Computed values

Formula & System & Method & Remark & Interlayer spacing between cation layers 7 and 8 (numbered from the positively polarized surface) [Å] \\
\hline
unsupported (011) nanosheet comprising 8 cationic layers of orthorhombic Pca21-Hf$_{0.5}$Zr$_{0.5}$O$_2$ & polar axis: c, ordering: alternate Hf/Zr planes, surface substitution: O → 2 F, count on each face: 3 per 37 Å² cell & r²SCAN+rVV10 & not checked against measurements & 1.693 \\